First-principles data

1. orthorhombic Ru2CoNi (Pmmm), ruthenium-site iron, 25% Fe: DFT-PBEsol near-Fermi-level density of states (DOS, window half-width ≈ 0.4 eV) 1.330 states/eV per atom, spin polarisation of the electronic states near the Fermi level -2.41 %, total spin magnetic moment of the cell 4.497 μ_B, maximum local spin moment 2.320 μ_B
2. orthorhombic MnFePdNi5 (Amm2): DFT-PBE magnetization M 1.22 μ_B/atom